Q: What does optB86b-vdW give for Pt₂LaSi₂ (I4/mmm, #139)?
A: The electronic DOS in a window of about ±0.4 eV centered on the Fermi energy is 0.601 states/eV per atom.

Task: estimate the DFT-LDA result for CdZn₂Sb₂P₄ (P-42m, #111).
Answer: electronic DOS in a window of about ±0.4 eV centered on the Fermi energy 0.227 states/eV per atom